{"formula": "substrate-free HfO2 film with a thickness of 5 cation layers, cut parallel to the (111) plane of the polar Pca21 crystal", "case": "polar c axis, 1 × (3 O → 2 N) per 45 Å² cell on each surface", "xc": "r2SCAN+rVV10", "remark": "the same calculation in HSE06 missed its lab check; the k-mesh can miss a band edge", "ionization energy (IE) from the bulk VBM at the face with positive polarization charge [eV]": 6.93, "ionisation energy from the bulk band edge (polarisation's negative face) [eV]": 7.69}